First-principles data

Formula, Symmetry, Case, Method, Result
Cu, Fm-3m, "Mn impurity on the (111) surface, surface: unreconstructed (557), step type: A, terrace width: 12.4 Å, step length per Mn: 7.6 Å, substitution site: mid-terrace Cu (top layer)", PBEsol, Δz above the unrelaxed top layer of the terrace 0.11 Å; d_min(Mn-Cu) 2.53 Å
Ru, P63/mmc, "adsorbed atomic C on the (0001) surface, unreconstructed, with the A step (close-packed, with a square microfacet), on the vicinal (01-19) surface with terraces 10.5 Å wide on average, between A and B steps in turn, one C per 8.1 Å of step, with C in the terrace's middle, in an fcc hollow, bonded to 3 Ru of the terrace", PBEsol, Δz above the unrelaxed top layer of the terrace 1.03 Å; d_min(C-Ru) 1.92 Å
Ag, Fm-3m, "adsorbed atomic Cl on the (111) surface, unreconstructed, with the B step (close-packed, with a triangular microfacet), on the vicinal (332) surface with terraces 13.2 Å wide, one Cl per 8.6 Å of step, with Cl in the terrace's middle, in an hcp hollow, bonded to 3 Ag of the terrace", PBEsol, Δz above the unrelaxed top layer of the terrace 1.93 Å; d_min(Cl-Ag) 2.59 Å
Mo, Im-3m, "W impurity on the (110) surface, W terrace adatom, non-reconstructed (5 4 -1) slab, steps ∥ [1-11], 11.5 Å terraces, 8.1 Å of step per adatom", PBEsol, Δz above the unrelaxed top layer of the terrace 1.71 Å; d_min(W-Mo) 2.40 Å
Pt, Fm-3m, "Cu impurity on the (111) surface, Cu adatom in a terrace hcp hollow of the unreconstructed stepped (332) surface, 12.8 Å terraces separated by close-packed B steps with triangular microfacets, one adatom per 8.3 Å of step", PBEsol, Δz above the unrelaxed top layer of the terrace 1.88 Å; d_min(Cu-Pt) 2.47 Å
Ni, Fm-3m, "Cd impurity on the (111) surface, surface: unreconstructed (557), step type: A, terrace width: 12.0 Å, step length per Cd: 7.3 Å, substitution site: mid-terrace Ni (top layer)", PBEsol, Δz above the unrelaxed top layer of the terrace 0.68 Å; d_min(Cd-Ni) 2.59 Å